{"compound": "diffusion of the pair of substitutional Si and a vacancy on Rh sites along the Σ5 (310)[001] symmetric tilt grain boundary in CsCl-type RhAl", "method": "RPBE", "remark": "not checked against measurements", "segregation energy relative to the same defect in bulk RhAl (negative = favourable) [eV]": -2.33}